First-principles data

thermal ALD of Ni2Si on Ni-terminated δ-Ni2Si(100) (axes b < a < c) from NiCp(NO), then SiH3N(CH3)2, doses: 10 Pa for 2 s then 100 Pa for 10 s, with 5 s purges by a mean-field microkinetic model on RPBE//rev-vdW-DF2 (worse than guessing on published processes) (remark: this model missed its lab check; the precursor already loosens a ligand as it lands; the model has no sink for the precursor's carbon, so any that stays limits growth; saturation is unsure, as dense layers rebuild the surface; no growth of Ni2Si, with solid C favoured; that may be false, as this functional puts deposition too far uphill; not yet steady) -> net growth per cycle (GPC) of Ni at 100 °C 0.00 atoms/nm², net growth per cycle (GPC) of Si at 100 °C 0.0097 atoms/nm², net growth per cycle (GPC) of Ni at 400 °C 0.00 atoms/nm², net growth per cycle (GPC) of Si at 400 °C 0.00 atoms/nm²
three-step thermal ALD of NiSi$_2$ with NiCl$_2$, SiCl$_4$ and H$_2$ pulses, in that order, on Si-terminated NiSi$_2$(111), doses: 10 Pa for 2 s then 100 Pa for 10 s then 100 Pa for 10 s, with 5 s purges by a mean-field microkinetic model on r²SCAN+rVV10//rev-vdW-DF2 (worse than guessing on published processes) (remark: this model missed its lab check; growth from the precursor alone may be false; some by-products' volatility is assumed; saturation is unsure, as dense layers rebuild the surface; no growth of NiSi2; that may be false, as this functional puts deposition too far uphill) -> net growth per cycle (GPC) of Ni at 200 °C 0.00 atoms/nm², net growth per cycle (GPC) of Si at 200 °C 0.00 atoms/nm²
thermal ALD of NiSi on Ni/Si-terminated NiSi(111) from Ni(iPr-amd)2, then SiH2I2, doses: 10 Pa for 2 s then 100 Pa for 10 s, with 5 s purges, iPr-amd: N,N'-diisopropylacetamidinate by a mean-field microkinetic model on r²SCAN+rVV10//rev-vdW-DF2 (worse than guessing on published processes) (remark: this model missed its lab check; growth from the precursor alone may be false; the precursor already loosens a ligand as it lands; the model has no sink for the precursor's carbon, so any that stays limits growth; some by-products' volatility is assumed; no growth of NiSi, with solid Si3N4 favoured; that may be false, as this functional puts deposition too far uphill) -> net growth per cycle (GPC) of Ni at 200 °C 0.00 atoms/nm², net growth per cycle (GPC) of Si at 200 °C 0.00 atoms/nm², net growth per cycle (GPC) of Ni at 300 °C 0.00 atoms/nm², net growth per cycle (GPC) of Si at 300 °C 0.00 atoms/nm²